Calculated properties

According to r2SCAN+rVV10, AgLuCsTe₃ [#63] has a small-sphere absorption in water over the 400–700 nm range of 3.2 μm²/μm³ and a small-sphere absorption in water over the 700–1350 nm range of 16 μm²/μm³. According to r²SCAN, ZrCaAs [#129] has a small-sphere absorption in water over the 400–700 nm range of 13 μm²/μm³ and a small-sphere absorption in water over the 700–1350 nm range of 5.3 μm²/μm³. At the r²SCAN level, ZrHf₆Sc₂ [#12] shows a small-sphere absorption in water over the 400–700 nm range of 16 μm²/μm³ and a small-sphere absorption in water over the 700–1350 nm range of 5.1 μm²/μm³. According to r²SCAN, YSc2Zn9 [R-3m] has a small-sphere absorption in water over the 400–700 nm range of 19 μm²/μm³ and a small-sphere absorption in water over the 700–1350 nm range of 6.1 μm²/μm³. At the r²SCAN level, RuLaGe [#139] shows a small-sphere absorption in water over the 400–700 nm range of 13 μm²/μm³ and a small-sphere absorption in water over the 700–1350 nm range of 3.6 μm²/μm³. At the r²SCAN level, V4Al41 [F-43m] shows a small-sphere absorption in water over the 400–700 nm range of 6.7 μm²/μm³ and a small-sphere absorption in water over the 700–1350 nm range of 2.1 μm²/μm³. At the r²SCAN level, Zn₅Ni₄Sc₂ [#69] shows a small-sphere absorption in water over the 400–700 nm range of 14 μm²/μm³ and a small-sphere absorption in water over the 700–1350 nm range of 5.8 μm²/μm³. At the r²SCAN level, AgPtNb₆ [#200] shows a small-sphere absorption in water over the 400–700 nm range of 9.9 μm²/μm³ and a small-sphere absorption in water over the 700–1350 nm range of 2.9 μm²/μm³.